DFT results

Calculations on Sr2HgO3 [I4/mmm, tetragonal] with HSE (remark: doubtful: two programs disagree under PBEsol) yield a calculated direct gap Eg,dir of 2.375 eV. Calculations on Pd8Al [I4/mmm, tetragonal] with GGA-PBEsol yield a bulk elastic modulus of 200 GPa.